DFT results

Crystal, Case, Functional, Remark, Result
As + Hg system (two neutral atoms in free space), "unrestricted formalism, lowest electronic state obtained", scalar-relativistic r2SCAN, -, excess of α over β electrons at an interatomic distance of 2.6 Å 3; excess of α over β electrons at an interatomic distance of 2.8 Å 3
Be + Bi system (two neutral atoms in free space), "unrestricted formalism, lowest electronic state obtained", scalar-relativistic ωB97M-V, unlike r2SCAN's, excess of α over β electrons at an interatomic distance of 2.2 Å 1
Ca + Ta system (two neutral atoms in free space), "unrestricted formalism, lowest electronic state obtained", scalar-relativistic CCSD(T), unlike r2SCAN's, excess of α over β electrons at an interatomic distance of 1.6 Å 1; excess of α over β electrons at an interatomic distance of 1.8 Å 1; excess of α over β electrons at an interatomic distance of 2 Å 1
an isolated pair of neutral Na and Rh atoms, "lowest electronic state found, spin-unrestricted", scalar-relativistic ωB97M-V, unlike r2SCAN's, excess of α over β electrons at an interatomic distance of 0.2 Å 0.00; excess of α over β electrons at an interatomic distance of 0.25 Å 0.00
Si + Mn system (two neutral atoms in free space), "unrestricted formalism, lowest electronic state obtained", scalar-relativistic MP2, unlike r2SCAN's, excess of α over β electrons at an interatomic distance of 1 Å 1; excess of α over β electrons at an interatomic distance of 1.4 Å 1; excess of α over β electrons at an interatomic distance of 1.5 Å 1; excess of α over β electrons at an interatomic distance of 1.6 Å 1
Mg + Hg system (two neutral atoms in free space), "unrestricted formalism, lowest electronic state obtained", scalar-relativistic r2SCAN, -, excess of α over β electrons at an interatomic distance of 0.6 Å 0.00; excess of α over β electrons at an interatomic distance of 0.7 Å 0.00; excess of α over β electrons at an interatomic distance of 0.8 Å 2; excess of α over β electrons at an interatomic distance of 0.9 Å 4; excess of α over β electrons at an interatomic distance of 1 Å 4; excess of α over β electrons at an interatomic distance of 1.2 Å 2
an isolated pair of neutral Li and Ba atoms, "lowest electronic state found, spin-unrestricted", scalar-relativistic r2SCAN, -, excess of α over β electrons at an interatomic distance of 0.8 Å 3; excess of α over β electrons at an interatomic distance of 0.9 Å 3; excess of α over β electrons at an interatomic distance of 1 Å 3; excess of α over β electrons at an interatomic distance of 1.1 Å 3; excess of α over β electrons at an interatomic distance of 1.2 Å 3; excess of α over β electrons at an interatomic distance of 1.3 Å 3
Cu + Bi system (two neutral atoms in free space), "unrestricted formalism, lowest electronic state obtained", scalar-relativistic Hartree-Fock, unlike r2SCAN's, excess of α over β electrons at an interatomic distance of 0.35 Å 4